crystal & symmetry & system & theory & remark & surface energy per unit area [J/m^2] \\
\hline
(10-10) Sr2MgS3 surface & P-3m1 & film 10.5 angstroms in thickness & r2SCAN+D3(BJ) & - & 1.1 \\
(101) Ta5Mo4Pt surface & P4/mmm & film 6.3 angstroms in thickness & PET-MAD-S 1.6 (machine-learned potential) & - & 3.2 \\
CoPd & P-6m2 & (11-20) surface, 6.6 Å film & MEAM (force field) & - & 1.9 \\
(010) Sc3RhGaAl2Sn2 surface & Amm2 & film 6.0 angstroms in thickness & SG4 & doubtful: it includes the strain energy of another functional's geometry & 1.3 \\
ZrCu2Si2 & I4/mmm & (100) surface, 9.3 Å film & r2SCAN+SOC & doubtful: it includes the strain energy of another functional's geometry & 1.8 \\
BaTiS4 & C2/c & (001) surface, 13.9 Å film & PET-MAD-S 1.6 (machine-learned potential) & - & 0.3 \\
(11-20) LaAlSi2 surface & P-3m1 & film 6.2 angstroms in thickness & PBEsol & - & 1.1 \\
AuBi2Sb & R-3m & (10-10) surface, 3.7 Å film & PET-OMAD-S (machine-learned potential) & - & 0.4 \\
(10-10) wurtzite boron monophosphide surface & - & film 13.8 angstroms in thickness & LDA & doubtful: it includes the strain energy of another functional's geometry & 1.8 \\
barium aluminum sulfide (BaAl2S4) & P4/nbm & (100) surface plane, film 11.5 angstroms in thickness & r2SCAN+SOC & doubtful: it includes the strain energy of another functional's geometry & 0.3 \\
(100) AgCu7 surface & I4/mmm & film 3.7 angstroms in thickness & r2SCAN & - & 1.6 \\
(001) SrCuSn2 surface & Cmcm & film 6.8 angstroms in thickness & PBEsol & - & 0.8 \\
(010) GaAl4AsSb4 surface & Imm2 & film 10.7 angstroms in thickness & PET-OMat-S (machine-learned potential) & - & 0.6 \\
(010) PbSnSSe surface & Cm & film 6.3 angstroms in thickness & r2SCAN+SOC & doubtful: it includes the strain energy of another functional's geometry & 0.4 \\
(11-20) LiMgH3 surface & R-3 & film 7.4 angstroms in thickness & WC & doubtful: it includes the strain energy of another functional's geometry & 0.6 \\
potassium difluorodioxoiodate (KIO2F2) & Pca21 & (100) surface plane, film 4.1 angstroms in thickness & SevenNet-l3i5 (machine-learned potential) & - & 0.2 \\